Simulation summary

RPA@r2SCAN gives Ni6SnSb (nickel tin antimonide) (space group P-6m2) a mixing energy relative to Ni3Sn and Ni3Sb in the P63/mmc structure of 5.018 meV/atom.